Computed values

formula & space group & case & method & remark & result & experimental value \\
\hline
Hf5MoIr4 & P4/mmm & - & optB88-vdW & - & volume 17.7 A^3/atom & - \\
NbZrCN & Pmma & under biaxial strain of +0.5% in the (001) plane & TM & - & calculated band gap 0.00 eV & - \\
F & I4/m & at p = 2 GPa & rev-vdW-DF2 & - & volume 13.1 A^3/atom & - \\
VPd2 & Immm & +2% biaxial strain in the (010) plane, other dimensions held & r²SCAN+SOC & - & mean density of states in a window of roughly ±0.2 eV centred on E_F 0.863 states/eV per atom; average Fermi velocity 3.837 10⁵ m/s & - \\
Al7Pt5 & Amm2 & - & MACE-MPA-0 (machine-learned potential) & - & volume 15.3 A^3/atom & - \\
Sc3GeN & Pm-3m & - & HSE12 & - & mean density of states in a window of roughly ±0.2 eV centred on E_F 0.426 states/eV per atom; arithmetic mean of the Voigt and Reuss shear moduli 92.31 GPa; Young's modulus E in the Hill approximation 223.2 GPa; elastic stiffness coefficient c11 267.1 GPa; elastic stiffness coefficient c12 58.24 GPa; elastic stiffness coefficient c44 85.01 GPa & - \\
Al5Ti4Cu & P4/mmm & - & HSE06 & - & mean density of states in a window of roughly ±0.2 eV centred on E_F 0.485 states/eV per atom; arithmetic mean of the Voigt and Reuss shear moduli 83.84 GPa; Young's modulus E in the Hill approximation 204.6 GPa; elastic stiffness coefficient c11 228.5 GPa; elastic stiffness coefficient c12 63.69 GPa; elastic stiffness coefficient c13 83.46 GPa & - \\
Fe8Si & I4/mmm & non-spin-polarized & OFR2 & - & calculated band gap 0.00 eV & - \\
C4H4As8 & P2_1/c & - & HSE06 & - & calculated band gap 1.01 eV & - \\
TaGaO4 & P1 & - & PBEsol & - & volume 12.6 A^3/atom & - \\
In5AlP2As4 & P4mm & -2% uniaxial strain along [110] & HSE06 & - & calculated band gap 0.00 eV & - \\
Fe3B & Pnma & +0.5% uniaxial strain along [001] & HSE06 & doubtful & volume 10.3 A^3/atom & - \\
anti-La2O3-type Mg3N2 & - & under biaxial strain of +1.5% in the (11-20) plane & optB88-vdW & - & hole effective mass (harmonic mean over directions) 0.371 m₀ & - \\
PtNiF6 & P312 & - & HSE06 & - & maximum spin magnetic moment on a single atom 1.791 μB & - \\
AlNiMoTa & F-43m & - & r2SCAN & - & ΔE_f -0.18 eV per atom & - \\
CoLa2MgO6 & R-3 & +1.6% uniaxial strain parallel to [0001] & MS2 & - & net magnetic moment μ 0.10 μB per atom & - \\
AlTaNi2 & P4/mmm & - & PBEsol & - & volume 12.8 A^3/atom & - \\
Fe2Ca2NaN3 & Cc & - & PET-OMat-S (machine-learned potential) & - & lowest optical phonon frequency at Γ (imaginary shown as negative) 49.92 cm-1 & - \\
NiCoTa2Si4 & Pm & - & PBEsol & - & calculated band gap 0.00 eV & - \\
V2CrC2 & Cmc21 & - & SevenNet-l3i5 (machine-learned potential) & - & volume 9.5 A^3/atom & - \\
C2P2O6Te2 & C2/c & at p = 6 GPa & HLE17 & - & hole effective mass (harmonic mean over directions) 0.514 m₀ & - \\
AgK5O2Se & P4/mmm & +1% uniaxial strain parallel to [001] & PBEsol+D3 & doubtful & hole effective mass (harmonic mean over directions) 2.219 m₀ & - \\
Pt6Eu2Si & C2/m & - & PBEsol & - & volume 17.7 A^3/atom & - \\
ScSb & P213 & - & PBEsol & - & K_0 76 GPa & ScSb (Fm-3m): bulk modulus = 58 GPa \\
La2S2Te & Immm & - & PBEsol & - & volume 34.8 A^3/atom & - \\
VZrPt2S8 & P3m1 & - & rev-vdW-DF2 & - & net magnetic moment μ 0.09 μB per atom & - \\
BAl6P2As5 & Imm2 & - & PBEsol & - & hole effective mass (harmonic mean over directions) 0.280 m₀ & - \\
ZnKRbTe & F-43m & - & HSE06 & - & m_e* 0.38 m₀ & - \\
C20H24N4O10 & P-1 & at p = 1.5 GPa & r²SCAN+rVV10 & - & calculated direct band gap 1.937 eV & - \\
Rh3CuAl2 & P3m1 & - & MACE-MPA-0 (machine-learned potential) & - & arithmetic mean of the Voigt and Reuss shear moduli 68.46 GPa; Young's modulus E in the Hill approximation 179.4 GPa; elastic stiffness coefficient c11 250.7 GPa; elastic stiffness coefficient c12 101.3 GPa; elastic stiffness coefficient c13 104.9 GPa; elastic stiffness coefficient c33 303.3 GPa & - \\
In2Al3AsBi4 & R3m & - & r2SCAN & - & crystallographic density D_x 6.214 g/cc; average nearest-neighbor distance ⟨d_NN⟩ 2.703 Å; lattice parameter along the a axis 4.521 Å; lattice parameter c 55.32 Å; average of the 4 shortest interatomic distances from the Bi site 2.796 Å & - \\
C6H3Cl3 & C2/c & at 4 GPa & r²SCAN+rVV10 & - & m_e* 2.07 m₀ & - \\